| Compound | Space group | Case | Functional | Remark | Volume [Å³ per atom] |
|---|---|---|---|---|---|
| cubic Ba$_{2}$PrSbO$_{6}$ | Fm$\bar{3}$m, #225 | - | SevenNet-l3i5 (machine-learned potential) | - | 16.5 |
| trigonal Sn$_{3}$SSe$_{5}$ | P3m1, #156 | - | rev-vdW-DF2 | - | 25.7 |
| Sr2CaTi3O9 | P4/mmm | at 1.5 GPa | DFT-PBEsol | - | 11.6 |
| tetragonal ordered CdS$_{0.5}$Se$_{0.5}$ | P4/mmm, #123 | initial symmetry P4/mmm | DFT-PBEsol | - | 21.1 |
| hexagonal MoCrS$_{4}$ | P$\bar{6}$m2, #187 | biaxial ε$_{∥}$ = -1.2%, (0001) plane | r²SCAN+rVV10 | - | 16.9 |
| trigonal In$_{2}$NP | P3m1, #156 | - | AM05 | - | 20.2 |
| rhombohedral ordered In$_{0.5}$Ga$_{1.5}$O$_{3}$ | R3, #146 | - | DFT (LDA) | - | 10.1 |
| rhombohedral ordered Hf$_{0.5}$Ti$_{0.5}$C | R$\bar{3}$m, #166 | biaxial ε$_{∥}$ = -2.25%, (0001) plane | DFT-PBE | - | 11.0 |
| orthorhombic TiTaSi$_{4}$ | F222, #22 | biaxial ε$_{∥}$ = -3%, (001) plane | SevenNet-l3i5 (machine-learned potential) | - | 13.9 |
| monoclinic ordered Mg$_{0.5}$Zn$_{0.5}$O | Pm, #6 | biaxial ε$_{∥}$ = +1%, (010) plane | rigid-ion Morse (force field) | - | 11.9 |
| orthorhombic FePtPdNi | Pmmm, #47 | biaxial ε$_{∥}$ = +1.5%, (010) plane | DFT (LDA) | - | 12.8 |
| BaMn2Sb2 | I4/mmm | - | DFT-PBEsol | not the ground state | 24.7 |